1. monoclinic HfO$_{2}$($\bar{1}$11) fluorinated to 18.3 F atoms/nm², C atom (bonded to N and 3 C; one of 2 alike) of intact adsorbed SiH2(NHtBu)2, coverage = 0.76/nm2: HSE06 ΔSCF on r2SCAN+rVV10 geometries (remark: its lab check passed, but had no case like this; the surface is metastable, as it has a lower form; a bond of the surface opens) BE(C 1s) relative to E$_{vac}$ of the surface prior to adsorption (single-line experimental calibration) 291.50 eV
2. amorphous SiO$_{2}$ bearing 4.1 OH groups per square nanometer, C atom (in C6H18N3Ta; bonded to 3 H and N; one of 6 alike) of the adsorbed product of the step O-H* + O-Ta(NMe2)4* → (O)2Ta(NMe2)3* + HNMe2 (earlier: Ta(NMe2)5 binds at O-H and loses NMe2 as HNMe2), coverage = 0.69/nm2: r2SCAN ΔSCF on r2SCAN+rVV10 geometries (remark: its lab check passed, but had no case like this; one small patch, and a learned potential made the glass; the surface is metastable, as it has a lower form; the product may have lower forms) BE(C 1s) relative to E$_{vac}$ of the surface prior to adsorption (single-line experimental calibration) 290.91 eV